Calculations on triclinic B3Li2Mn3O9 [P1, no. 1] with r²SCAN+U yield a net spin moment of 0.0 μB per atom.

Calculations on orthorhombic intermetallic ScFeAl [Cmcm, no. 63] with r2SCAN meta-GGA yield a net spin moment of 0.5 μB per atom.

Calculations on orthorhombic sodium europium sulfide NaEu2S3 [Immm, no. 71] with r2SCAN meta-GGA yield a net spin moment of 2.2 μB per atom.

Calculations on orthorhombic intermetallic Mg5In3 [Fmmm, no. 69] with optB86b-vdW yield a net spin moment of 0.0 μB per atom.

With r²SCAN+rVV10, we obtain for monoclinic PS3Te [P2_1/m, no. 11] a net spin moment of 0.0 μB per atom.

Calculations on orthorhombic samarium copper oxide Sm3CuO [Cmcm, no. 63] with r2SCAN meta-GGA (remark: 4f moments left out) yield a net spin moment of 0.1 μB per atom.

With r²SCAN+rVV10, we obtain for NiSbSe [P213] a net spin moment of 0.0 μB per atom.

With r2SCAN meta-GGA, we obtain for monoclinic CdCu2GeS3Se [Cm, no. 8] a net spin moment of 0.0 μB per atom.

Calculations on orthorhombic hafnium nickel phosphide HfNiP [Pnma, no. 62] with r2SCAN meta-GGA yield a net spin moment of 0.0 μB per atom.

With HSE06 hybrid DFT, we obtain for GaAl2Te3 [C2/m] a net spin moment of 0.0 μB per atom.

With r2SCAN meta-GGA, we obtain for Ag2TiIn [Fm-3m] a net spin moment of 0.0 μB per atom.

With r²SCAN+rVV10, we obtain for cubic radium bismuth oxide Ra3BiO [Pm-3m, no. 221] a net spin moment of 0.0 μB per atom.

With r2SCAN meta-GGA, we obtain for Y12Co6Bi [Im-3] a net spin moment of 0.1 μB per atom.

With r²SCAN+rVV10, we obtain for orthorhombic intermetallic ZnGa2 [Fddd, no. 70] a net spin moment of 0.0 μB per atom.

With r2SCAN meta-GGA, we obtain for monoclinic As2Te4Zr5 [C2/m, no. 12] (remark: the magnetic order is undecided) a net spin moment of 0.0 μB per atom.

With r2SCAN meta-GGA, we obtain for cubic Laves phase Co2Zr a net spin moment of 0.7 μB per atom.

Calculations on hexagonal manganese iron arsenide MnFeAs [P-62m, no. 189] with r2SCAN meta-GGA (remark: the magnetic order is undecided) yield a net spin moment of 0.0 μB per atom.

With r2SCAN meta-GGA, we obtain for Rb2HgAsBr6 [Fm-3m] a net spin moment of 0.0 μB per atom.

With r2SCAN meta-GGA, we obtain for LuHf5Si4 [Amm2] a net spin moment of 0.0 μB per atom.

Calculations on monoclinic Ga2Ge2O7 [C2/c, no. 15] with r2SCAN meta-GGA yield a net spin moment of 0.0 μB per atom.

With r2SCAN meta-GGA, we obtain for CuAl2-type iron digermanide a net spin moment of 0.0 μB per atom.

Calculations on tetragonal intermetallic HfZnAl2 [P4/mmm, no. 123] with r²SCAN+rVV10 yield a net spin moment of 0.0 μB per atom.

With HSE06 hybrid DFT, we obtain for orthorhombic zirconium titanium oxide Zr3TiO8 [Fmm2, no. 42] a net spin moment of 0.0 μB per atom.

With HSE06+D3, we obtain for orthorhombic GeScTe4 [Cmc2_1, no. 36] a net spin moment of 0.0 μB per atom.